Task: estimate the PET-MAD-S 1.6 (machine-learned potential) result for trigonal Hf$_2$TiSi$_3$ in P$\bar{3}$m1 (remark: without LO-TO splitting).
Answer: highest optical phonon frequency at Γ 405 cm^-1